Computed values

- Cd2(BF4)As [P2_12_12_1, #19]: r2SCAN+rVV10 V/N 18.3 A^3/atom
- Pd2CuSn [I4/mmm, #139]: r2SCAN V/N 15.4 A^3/atom